Calculated properties

According to SOGGA11, Sn2TaNbO7 (space group Cm, #8) (remark: doubtful: it includes the strain energy of another functional's geometry) has a formation energy referenced to the C2/m phases of Sn2Nb2O7 and Sn2Ta2O7 of 1.687 meV/atom.